DFT results

PBEsol on HSE06 geometries run on gallium mononitride (GaN), Al_Ga-N_i, charge +1, spin 1, about Cs symmetry, nucleus: Ga with 4 N at 1.96 Å, 2.92 Å from the atom with the most spin finished: ⁶⁹Ga quadrupolar coupling constant CQ = 2.50 MHz, net spin within the atom's Voronoi cell = 0.003 electrons